With r2SCAN meta-GGA, we obtain for orthorhombic LiHf4Ta14Re16Bi4 in Amm2 a net magnetic moment μ of 0.00 μ_B/atom. With r2SCAN meta-GGA, we obtain for the (001) surface of LiFeO2 in C2/m (remark: may be polar) a surface energy of 1.78 J m-2. Calculations on the (10-17) surface of Ti4Os5Ge in R-3m with r2SCAN meta-GGA yield a WF of 4.32 eV. Calculations on the point defect Ge_{As} in monoclinic Cs3Ta2As4O12Cl in P2_1/m with the study of a defect (r2SCAN, against HSE06's band edges) yield a dopant formation energy ΔE_f at E_F = E_VBM + E_g/2 of 1.32 eV. Calculations on the point defect V_{Cu}^0 in triclinic BiCuS in P1 with r2SCAN meta-GGA yield a change in net spin moment caused by a single vacancy of 0.00 Bohr magnetons. With r2SCAN meta-GGA, we obtain for the (20-21) facet of hexagonal ScTi2GeN2 in P6_3/mmc a surface energy of 1.63 J m-2. With r2SCAN+U, we obtain for rhombohedral Fe2SiO4 in R-3 a net magnetic moment μ of 0.00 μ_B/atom. Calculations on tetragonal Ti2Co2Au2Al in I4/mmm with r2SCAN meta-GGA yield a max. atomic moment of 1.15 Bohr magnetons, a saturation magnetization of 0.00 T, a modulus of the electron spin polarization P(E_F) of 0.00 % and an energy advantage of parallel spin alignment over the best alternative arrangement of -7 meV per magnetic atom. Calculations on YAc8Sc7O24 in P-1 with r2SCAN meta-GGA yield a mass density of 7.62 g/cm3, an E_compound − E_competing phases of 9 meV atom⁻¹ and an atomisation energy per atom of 7.02 eV per atom. With r2SCAN+rVV10, we obtain for GaAlTe2 in Cm a mass density of 4.71 g/cm3, an E_compound − E_competing phases of -4 meV atom⁻¹ and an atomisation energy per atom of 3.39 eV per atom. With r2SCAN+D4, we obtain for tetragonal LaBiO2I2 in P4mm a formation enthalpy of -2.08 eV per atom. With r2SCAN+U, we obtain for tetragonal Ti3GeO8 in P-4m2 a formation enthalpy of -2.92 eV per atom.